{"formula": "C7H5CaNO5", "sg": "P2_1/c, No. 14", "xc": "HSE06", "calculated lowest direct bandgap [eV]": 5.12, "calculated band gap with SOC [eV]": 5.12}
{"formula": "Rb3SrCr2Cl9", "sg": "P-3m1, No. 164", "xc": "HSE06", "calculated lowest direct bandgap [eV]": 1.80}